Computed values

Compound; Symmetry; Method; Average Bader charge of Y [e]; Average Bader charge of Ni [e]; Average Bader charge of Ir [e]
Y2NiIr; Fm-3m; r2SCAN; 1.61; -1.01; -2.20